{"compound": "rock salt NbC", "space_group": "Fm-3m", "method": "r2SCAN+D4", "heat of formation [eV atom⁻¹]": -0.67, "experiment": "formation enthalpy = -139.8 kJ/mol (NaCl type)"}
{"compound": "Hg3AsS4Br", "space_group": "P63mc", "method": "vdW-DF-cx", "heat of formation [eV atom⁻¹]": -0.22}
{"compound": "YCd4O(BO3)3", "space_group": "Cm", "method": "DFT (PBE)", "heat of formation [eV atom⁻¹]": -2.01}
{"compound": "Ba3Ho2P4S16", "space_group": "Pbcn", "method": "r2SCANh", "heat of formation [eV atom⁻¹]": -1.41}